Computed values

1. sinoite (disilicon dinitride oxide): r2SCAN, Reuss's bound at 300 K Reuss bulk modulus KR at 300 K (r2SCAN) 140.5 GPa
2. bismuth pyrotitanate (No. 4): r2SCAN elastic shear modulus 52 GPa, elastic modulus 130 GPa
3. Cs2AgTaTe4 (No. 2), temperature: 300: r2SCAN+rVV10 c-axis lattice thermal conductivity at 300 K from the Boltzmann transport equation with r2SCAN 0.27 W/m-K
4. zinc silicate (No. 121): r2SCAN hydrostatic piezoelectric strain constant 0.0 pC/N, largest shear piezoelectric strain constant 11.9 pC/N, maximum thickness-shear mode (TSM) coupling k² 7.4 %
5. Sb2O2BrF (P-1): r2SCAN+rVV10 mass density 5.17 g cm⁻³, energy relative to competing phases 31 meV/atom, cohesive energy Ec 3.79 eV per atom
6. Rb2PbZnS4 (No. 121): DD-r2SCANH with spin-orbit coupling calculated bandgap 2.87 eV
7. V2MnOs (No. 225): r2SCAN, with independent particles k_film(365 nm) 3.22, thin-film refractive index (n) at λ = 365 nm 3.57
8. CsGeTe2 (No. 14): r2SCAN+rVV10 magnetic moment 0.00 μB per atom
9. MgCdZn2Se4 (I-42m): r2SCAN+rVV10 mass density 4.90 g cm⁻³, energy relative to competing phases 22 meV/atom, cohesive energy Ec 3.11 eV per atom
10. silicon phosphide (No. 164): HSE06 with spin-orbit coupling where it matters, over all directions CBM effective mass 0.39 m0
11. ordered In0.5Ga0.125Al0.375TeI0.5Br0.5 (No. 156): an independent-particle absorption spectrum (r2SCAN+rVV10, shifted to HSE06's gap) calculated offset of the absorption edge above Eg 0.63 eV, Δn at 589 nm 0.137, refractive index at 589 nm 2.63
12. LuYGeAs (R3m): r2SCAN+rVV10 magnetic moment 0.00 μB per atom
13. indium monosulfide (No. 61): r2SCAN formation energy per atom -0.70 eV per atom; vs observed: InS (Pnnm): formation enthalpy = -32 kcal/mol (298 K)
14. Fe5Co4Al (No. 38): r2SCAN magnetic moment 1.97 μB per atom
15. ZnGaPS (No. 160): r2SCAN max. principal κL (300 K, BTE, r2SCAN) 33.05 W/m-K
16. DyMnNi4 (F-43m): r2SCAN elastic shear modulus 62 GPa, elastic modulus 163 GPa